{"formula": "Re₂YSiC", "sg": "Cmcm", "case": "-0.75% [100] uniaxial strain", "xc": "DFT-PBE", "density of states within about 0.2 eV of the Fermi level [states/eV per atom]": 0.439}